Ga2Cu2Te3Se in C2, monoclinic; DFT (r2SCAN); ΔHf -0.39 eV per atom
PNF2 in Cmc21, orthorhombic; optB86b-vdW; ΔHf -1.81 eV per atom
Bi2Sn2La5 in Cmce, orthorhombic; DFT-PBEsol; ΔHf -0.91 eV per atom
silver dichloride in P-1, triclinic; r2SCAN+rVV10; ΔHf -0.56 eV per atom
lithium arsenide in P63/mmc, hexagonal; hybrid DFT (HSE06); ΔHf -0.80 eV per atom; vs measured: formation enthalpy -340 kJ/mol
Cu3O5B in P21/c, monoclinic; r2SCAN+U; ΔHf -1.25 eV per atom
Y3GeN in P4/mbm; DFT-PBEsol; ΔHf -1.13 eV per atom
FeTi2Si2 in C2/m, monoclinic; DFT (r2SCAN); ΔHf -0.65 eV per atom
Cu2SrLi2P2 in R-3m, rhombohedral; DFT (r2SCAN); ΔHf -0.79 eV per atom
BaSn5 in P6/mmm; DFT (r2SCAN); ΔHf -0.28 eV per atom
perovskite praseodymium scandate; hybrid DFT (HSE06); ΔHf -3.61 eV per atom
RbAs in P212121, orthorhombic; r2SCAN+rVV10; ΔHf -0.58 eV per atom
Ti2TcNi in Fm-3m; DFT (r2SCAN); ΔHf -0.50 eV per atom
Zn7Fe in Fm-3m, cubic; DFT (r2SCAN); ΔHf 0.01 eV per atom
TiCa6O8 in Fm-3m, cubic; r2SCANh; ΔHf -3.29 eV per atom
Nd3NSe3 in Pnma; hybrid DFT (HSE06); ΔHf -2.02 eV per atom